r2SCAN+rVV10 on rescaled r2SCAN geometries gives Fᵢ in vanadium nitride (space group P6̄m2, hexagonal) (p(F₂) = 1 bar, compound formation neglected) (remark: not checked against measurements) a log10 of the solubility in F atoms per host atom (100 °C) of -31.4, a log10 of the solubility in F atoms per host atom (400 °C) of -19.8 and a log10 of the solubility in F atoms per host atom (800 °C) of -14.4.
PBEsol on rescaled r2SCAN geometries predicts that Fᵢ in Ta₅N₆ (space group P6₃/mcm, hexagonal) (p(F₂) = 1 bar, compound formation neglected) (remark: not checked against measurements; the real crystal is probably full of vacancies, unlike this ideal one) has a log10 of the solubility in F atoms per host atom (100 °C) of -7.6, a log10 of the solubility in F atoms per host atom (400 °C) of -6.3 and a log10 of the solubility in F atoms per host atom (800 °C) of -5.7.
r²SCAN gives Fᵢ in zirconium disilicide (space group Cmcm, orthorhombic) (HF and H₂ partial pressures of 1 bar each, compound formation neglected) (remark: not checked against measurements) a log10 of the solubility in F atoms per host atom (100 °C) of -29.8, a log10 of the solubility in F atoms per host atom (400 °C) of -18.7 and a log10 of the solubility in F atoms per host atom (800 °C) of -13.4.
RPBE on rescaled r2SCAN geometries predicts that Fᵢ in diniobium nitride (space group P3̄1m, trigonal) (p(F₂) = 1 bar, compound formation neglected) (remark: not checked against measurements) has a log10 of the solubility in F atoms per host atom (100 °C) of -5.0, a log10 of the solubility in F atoms per host atom (400 °C) of -4.9 and a log10 of the solubility in F atoms per host atom (800 °C) of -4.7.
PBEsol on rescaled r2SCAN geometries gives Fᵢ in dimolybdenum carbide (space group Pbcn, orthorhombic) (p(F₂) = 1 bar, compound formation neglected) (remark: not checked against measurements) a log10 of the solubility in F atoms per host atom (100 °C) of -16.1, a log10 of the solubility in F atoms per host atom (400 °C) of -10.8 and a log10 of the solubility in F atoms per host atom (800 °C) of -8.3.
RPBE on rescaled r2SCAN geometries gives the bound vacancy–fluorine pair in osmium (space group P6₃/mmc, hexagonal) (exposed to F₂ gas at 1 bar, equilibrium vacancy population, compound formation suppressed) (remark: not checked against measurements) a log10 of the solubility in F atoms per host atom (100 °C) of -48.7, a log10 of the solubility in F atoms per host atom (400 °C) of -28.8 and a log10 of the solubility in F atoms per host atom (800 °C) of -19.4.
RPBE on rescaled r2SCAN geometries predicts that the bound vacancy–fluorine pair in rhenium (space group P6₃/mmc, hexagonal) (exposed to F₂ gas at 1 bar, equilibrium vacancy population, compound formation suppressed) (remark: not checked against measurements) has a log10 of the solubility in F atoms per host atom (100 °C) of -31.4, a log10 of the solubility in F atoms per host atom (400 °C) of -19.2 and a log10 of the solubility in F atoms per host atom (800 °C) of -13.5.